HfSiO4 (I41/amd), Ge on Hf's site, charge +1, spin 1/2, about C1 symmetry, nucleus: O with 1 Si at 1.57 Å and 1 Hf at 2.08 Å, 2.56 Å from the atom with the most spin by DD-PBE0 on HSE06 geometries -> isotropic ¹⁷O hyperfine coupling a -10.4 MHz, axial ¹⁷O hyperfine coupling b (A∥ = a + 2b) -12.5 MHz, net spin on the atom (in its Voronoi cell) 0.071 electrons
β-Si3N4(0001) with 6.0 OH and 6.0 NH per nm², one impact of a neutral 25 eV Ar atom, incident along the normal, aimed at a point 0.1 Å from the highest Si atom, on a line that passes 0.96 Å from O 1.2 Å above the top and 1.84 Å from H 1.1 Å above the top, slab at 0 K, depths below the host's highest atom, negative above it by r2SCAN molecular dynamics (remark: one trajectory, not a mean) -> distance from the projectile to its nearest atom (at 38.8 fs) 1.81 Å, distance from the projectile to its nearest atom (at 61.3 fs) 1.97 Å, distance from the projectile to its nearest atom (at 79.3 fs) 1.70 Å, distance from the projectile to its nearest atom (at 94.2 fs) 1.94 Å, distance from the projectile to its nearest atom (at 107.4 fs) 2.02 Å, distance from the projectile to its nearest atom (at 120.9 fs) 2.89 Å
ZnO:Hf (P63mc, [Hf] = 2.6×10²¹ cm⁻³, 6.25% of Zn sites), periodic doping, neutral charge state, lattice vectors held at pristine r2SCAN values, 3m symmetry at the dopant, SOC off by DFT-r2SCAN (remark: the same calculation in HSE06 missed its lab check; another form is close in energy, and other methods may prefer it) -> optical effective mass along c (undoped host with as many electrons in rigid bands) 0.676 m_e, optical effective mass perpendicular to c (undoped host with as many electrons in rigid bands) 0.722 m_e
reaction TaHCp2(NH)* → TaCp2(NH)* + H* on N-terminated ε-TaN(10-11) by harmonic transition-state theory on RPBE//rev-vdW-DF2 -> log10 of the forward rate constant in s⁻¹ (200 °C) 12.6, log10 of the forward rate constant in s⁻¹ (300 °C) 12.7, log10 of the forward rate constant in s⁻¹ (400 °C) 12.8, log10 of the backward rate constant in s⁻¹ (300 °C, per site at unit coverages) 8.0
cubic indium(III) phosphide (F-43m), phosphorus self-interstitial (P_i), charge state 0, Cs symmetry by PBEsol at r2SCAN's lattice -> bond length P-P (at the defect, 64-site cell, one k-point) 2.171 Å
β-Ga2O3 (C2/m), Rh on Ga's site, charge +2, spin 1, on the Ga site with 6 O at a mean 2.00 Å, about Cs symmetry, nucleus: O with 1 Rh at 1.91 Å and 2 Ga at 1.91 Å, 1.91 Å from the atom with the most spin by DD-PBE0 on HSE06 geometries -> isotropic ¹⁷O hyperfine coupling a -11.1 MHz, axial ¹⁷O hyperfine coupling b (A∥ = a + 2b) -13.1 MHz, net spin on the atom (in its Voronoi cell) 0.189 electrons
W(110) with 0.9×10¹⁴ cm⁻² F adsorbed on the terrace, etch step *WF5 + *F → WF6(g) (the W is an adatom, and takes F from the terrace), 1.13 nm² supercell by RPBE//r2SCAN+rVV10 (remark: not checked against measurements; a higher saddle may lie on the way; the initial surface has a lower form; the path was followed in a higher electronic state; the saddle may be that of another motion) -> overall barrier (largest rise from any state to a later one, desorption included) 1.71 eV
monoclinic hafnium dioxide (P21/c), tungsten on the hafnium site paired with an oxygen-site vacancy (W_Hf–V_O), charge +2, spin 1, on the O site with 3 Hf at a mean 2.08 Å, about C1 symmetry, nucleus: Hf with 7 O at 2.04 to 2.35 Å, 3.48 Å from the atom with the most spin by DD-PBE0 on HSE06 geometries (remark: hardly checked against measurements for such a metal; the isotropic part lacks core polarization) -> isotropic ¹⁷⁷Hf hyperfine coupling a 12.4 MHz, axial ¹⁷⁷Hf hyperfine coupling b (A∥ = a + 2b) 0.57 MHz
wurtzite AlN co-doped with 12.5% Mg and 12.5% Zr on the cation sublattice, with the dopants forming complete columns along the c axis, stress-free conditions, Al36Mg6Zr6N48 computational cell, 48 formula units reversing polarization by the lowest-barrier unconstrained path located by r2SCAN+rVV10 (remark: not checked against measurements) -> switching barrier 72.3 meV per formula unit
freestanding (0001)-oriented film of wurtzite AlN (P63mc, 7 cation layers thick), 2×2 supercell, 3 × (OH⁻ on the +P face, H⁺ on the −P face), 1 Lu_Al per 33 Å² cell in the middle layers by r2SCAN+rVV10 (remark: not checked against measurements) -> mean change on doping in the bond vectors of cation layer 7 (counted from the polarization's positive face) 0.01 Å
free-standing (101) slab of polar orthorhombic (Pca21) Hf0.5Zr0.5O2 with 8 cation layers, polarization parallel to c, Hf and Zr on alternate planes, +1.5% in-plane biaxial strain, 1 × (OH⁻ added at the polarization's positive face, H⁺ added at its negative face) per 38 Å² cell by r2SCAN+rVV10 (remark: not checked against measurements) -> spacing between cation layers 1 and 2 (counted from the polarization's positive face) 1.381 Å, spacing between cation layers 2 and 3 (counted from the polarization's positive face) 1.955 Å, spacing between cation layers 3 and 4 (counted from the polarization's positive face) 1.750 Å, spacing between cation layers 4 and 5 (counted from the polarization's positive face) 1.826 Å, spacing between cation layers 5 and 6 (counted from the polarization's positive face) 1.756 Å, spacing between cation layers 6 and 7 (counted from the polarization's positive face) 1.895 Å
4-cation-layer rutile (P42/mnm) SnO2(110) slab in vacuum, 2×1 cell of 43 Å² with 1 (O → 2 Cl) exchanges per face by r2SCAN+rVV10 (remark: not checked against measurements) -> mean bond length of O bound to 3 cations (at the surface) 2.06 Å, mean Bader charge of O bound to 3 cations (at the surface) -1.28 e
the aqueous cleavage of the Si-N bond of Si(OH)3-NHSiH3 (a cluster model of silicon nitride) by H3PO4, 1 further explicit water, etchant at 1 mol/L, associative path by ωB97M-V/C-PCM//B3LYP-D4 (remark: this method missed its lab check) -> Gibbs energy of the reactant complex relative to the separated reactants (25 °C) 21.3 kJ/mol, Gibbs energy of the first transition state relative to the separated reactants (Si-O forms, 25 °C) 38.2 kJ/mol, Gibbs energy of the intermediate relative to the separated reactants (adduct, 25 °C) -7.4 kJ/mol, Gibbs energy of the second transition state relative to the separated reactants (Si-N breaks, 25 °C) 11.7 kJ/mol, Gibbs energy of the product complex relative to the separated reactants (25 °C) -34.5 kJ/mol
bixbyite indium sesquioxide (Ia-3), nitrogen on the oxygen site paired with zinc on the indium site (N_O–Zn_In), charge +3, C1 symmetry, atom: the defect's N, with 2 O and 1 Zn as neighbours by DFT-r2SCAN -> on-site force constant (stiffest axis, with all other atoms held) 41.8 eV/Å², on-site force constant (middle axis, with all other atoms held) 29.8 eV/Å², on-site force constant (softest axis, with all other atoms held) 5.10 eV/Å²
an O vacancy with added 2 H near the interface of orthorhombic Hf0.5Zr0.5O2(100) on amorphous SiO2, 1.9 Å into the amorphous SiO2 from interface 1 by DFT-r2SCAN (remark: one site in one model; the passivant doesn't stay bonded at the defect; this method missed its lab check) -> O-H bond length (charge state +2) 0.973 Å, harmonic O-H stretch wavenumber (charge state +2) 3624 cm-1, anharmonic O-H stretch wavenumber (charge state +2) 3432 cm-1, harmonic O-D stretch wavenumber (charge state +2) 2638 cm-1, anharmonic O-D stretch wavenumber (charge state +2) 2536 cm-1
amorphous Ga-Zn oxide (Ga:Zn = 1:2), Zn atom (bonded to 4 O; 3.37 Å from the defect) at an O vacancy (charge 0; the missing O was bonded to 4 Zn; nearest metals Zn at 1.4 Å, Zn at 1.4 Å, Zn at 1.7 Å, Zn at 3.1 Å and Zn at 3.4 Å) by HSE06 on r2SCAN geometries (remark: such values missed their lab check; a learned potential made the glass) -> quadrupole coupling C_Q of ⁶⁷Zn 22.3 MHz